Compound	System	Functional	Remark	Substitution energy relative to the clean slab, per O replaced by NH, with NH3 as reactant and H2O as by-product (negative if exothermic) [eV]
a free-standing (100) film of 8 cation layers cut from tetragonal (P42/nmc) ZrO2	indexed on a 3.6 × 3.6 × 5.2 Å cell, with 3 × (O replaced by NH) on each face per 37 Å² cell	PBEsol on r²SCAN+rVV10 geometries	not checked against measurements; it may have no barrier to the lower form; rough, as the bare film leaves this phase; only metastable	1.074